Calculated properties

Formula, Functional, Barrier [eV], ΔE_rxn [eV]
(H3C)(H3SiO)2Si-CF3 (CF2 elimination), MP2 (PySCF), 1.516, 0.685